Calculated properties

Crystal; Space group; Case; Theory; Remark; Result
Ti6CuTe2; P-62m; -; r2SCAN+SOC; -; computed band gap 0.00 eV
NaInSb; P1; -; HLE16; -; hole mass (harmonic mean over directions) 0.439 m_e
Ta2SnS6; P-1; -; r2SCAN+D3(BJ); -; "density of states within about 0.4 eV of the Fermi level 0.307 states/eV per atom; energy relative to the C2/m order 21.84 meV/atom"
Pt7Ge; Fm-3m; -; LDA; doubtful: it includes the strain energy of another functional's geometry; energy of formation -0.12 eV per atom
Mg2CdZn2Se5; I-4m2; -; PBEsol; -; mean electron mass 0.12 electron masses
HfNiGa; P-62m; (0001) in-plane biaxial strain of -1.5%; r2SCAN; -; strain normal to the (0001) plane 2.199 %
AgAlGeO4; I-4; (001) in-plane biaxial strain of +2.4%; r2SCAN; doubtful; hole mass (harmonic mean over directions) 5.360 m_e
Ta6FeP2; P-62m; -; MACE-MPA-0 (machine-learned potential); -; energy of formation -0.45 eV per atom